DFT results

According to GFN1-xTB (tight binding), InGaAl3P5 (Imm2) has a bulk modulus of 71 GPa.
At the SevenNet-0 (machine-learned potential) level, cubic trilithium arsenide (Fm-3m, cubic) shows a bulk modulus of 46 GPa.
According to r2SCAN, trigonal Cu2GaScO4 (P-3m1, trigonal) has a bulk modulus of 159 GPa.
At the PBEsol level, trigonal WMoCSi (P3m1, trigonal) shows a bulk modulus of 287 GPa.
At the PET-OMat-S+D3(BJ) (machine-learned potential) level, trigonal Ga4TeSe3 (P3m1, trigonal) shows a bulk modulus of 30 GPa.
At the MACE-MPA-0 (machine-learned potential) level, TiMoNi2Si4 (P2/m) shows a bulk modulus of 179 GPa.
According to rev-vdW-DF2, trigonal Pb2CdBr6 (P3m1, trigonal) has a bulk modulus of 17 GPa.
At the PBEsol level, tetragonal Th2InH4 (I4/mcm, tetragonal) (in the unit cell of Th2AlH4) shows a bulk modulus of 123 GPa.
According to SevenNet-0+D3(BJ) (machine-learned potential), rhombohedral LaScBi2O6 (R3, rhombohedral) (remark: doubtful: the cell is unstable against strain in DFT) has a bulk modulus of 85 GPa.
At the MACE-MPA-0 (machine-learned potential) level, cubic RhCo (Fd-3m, cubic) shows a bulk modulus of 224 GPa.
At the r2SCAN level, trigonal SnSi5 (P3m1, trigonal) shows a bulk modulus of 83 GPa.
At the PBE+D3(BJ) level, tetragonal phosphorus(V) fluoride (I4/m, tetragonal) shows a bulk modulus of 16 GPa.
When Te (P3121) is measured, the bulk modulus is 22 GPa (trigonal). At the r2SCAN level, trigonal tellurium (P3121, trigonal) shows a bulk modulus of 16 GPa.
Measurements on Ge (Fd-3m) find a bulk modulus of 77.2 GPa (isothermal). According to GFN1-xTB (tight binding), Ge (Ia-3) has a bulk modulus of 63 GPa.
At the PET-OMat-S (machine-learned potential) level, InBAs2 (P-4m2) shows a bulk modulus of 74 GPa.
At the PBEsol level, trigonal InGaP2 (P3m1, trigonal) shows a bulk modulus of 73 GPa.
According to PET-OMAD-S (machine-learned potential), rhombohedral Hg2Zn3S4Se (R3m, rhombohedral) has a bulk modulus of 65 GPa.
At the SevenNet-l3i5 (machine-learned potential) level, trigonal ZrMoN2 (P-3m1, trigonal) shows a bulk modulus of 334 GPa.
According to PET-OMat-S (machine-learned potential), monoclinic K2Hg3Si2S8 (C2, monoclinic) has a bulk modulus of 17 GPa.
At the PBEsol level, cubic TiBiO3 (Pm-3m, cubic) shows a bulk modulus of 195 GPa.
When Se (P3121) is measured, the bulk modulus is 8.3 GPa (298 K). According to PBE, trigonal elemental selenium (P3121, trigonal) has a bulk modulus of 11 GPa.
At the MACE-MPA-0+D3(BJ) (machine-learned potential) level, cubic CdZn3S4 (P-43m, cubic) shows a bulk modulus of 73 GPa.
According to PET-MAD-S 1.6+D3(BJ) (machine-learned potential), rhombohedral potassium lutetium sulfide (R-3m, rhombohedral) has a bulk modulus of 51 GPa.
According to r2SCAN, trigonal Cd2ZnTe3 (P3m1, trigonal) has a bulk modulus of 43 GPa.
At the r2SCAN+rVV10 level, tetragonal GaAlBi2 (P-4m2, tetragonal) (in the unit cell of GaAlSb2) shows a bulk modulus of 69 GPa.
At the PET-OMat-S (machine-learned potential) level, TiMn5Sn2 (Amm2) shows a bulk modulus of 65 GPa.
According to SevenNet-0 (machine-learned potential), trigonal TiCr2Ta3C6 (P3, trigonal) has a bulk modulus of 193 GPa.
At the PET-OMat-S (machine-learned potential) level, monoclinic TiNiGeSi (Pm, monoclinic) shows a bulk modulus of 126 GPa.
According to PBEsol, Ag2SiF6 (Fm-3m) has a bulk modulus of 45 GPa.
According to PBE+D3(BJ), In3NAs2 (I-4m2) has a bulk modulus of 68 GPa.
Measurements on InP (Fm-3m) find a bulk modulus of 130 GPa (NaCl, high-pressure phase, extrapolated to zero pressure, ADXD). According to GFN1-xTB (tight binding), rock-salt indium(III) phosphide (Fm-3m, cubic) has a bulk modulus of 100 GPa.
Measurements on Mo (Im-3m) find a bulk modulus of 262 GPa (bcc, single crystal, 300 K, adiabatic). At the LDA level, body-centered cubic molybdenum shows a bulk modulus of 294 GPa.